SiOCH, modeled as methylated amorphous SiO<sub>2</sub> with 2.8 Si-CH<sub>3</sub> and 1.4 OH per nm², reaction toluidine → C7H8N* + H* (by N-H scission, opening one of the surface's Si-O bonds; toluidine = p-toluidine), 1.45 nm² cell | r2SCAN+rVV10 (remark: this method missed its lab check on barriers; one patch of a glass that a learned potential made; the slab may have a lower form) | E<sub>TS</sub> − E<sub>IS</sub>, with the adsorbed state as initial state (IS): 1.89 eV | transition-state energy referenced to the reactants at infinite separation: 0.86 eV
bare Si(001)-(2×1) surface, biaxial strain +1.5%, reaction BH3(g) → BH2* + H* (dissociative adsorption) at the two atoms of one dimer (bare Si and bare Si), 2.44 nm² cell | HSE06-D3(BJ)//r2SCAN+rVV10 (remark: r2SCAN+rVV10 missed its lab check on barriers) | surface reaction barrier from the adsorbed reactant, E<sub>act</sub>: 0.08 eV | apparent barrier referenced to separated reactants: -2.09 eV | energy barrier of the reverse step: 0.02 eV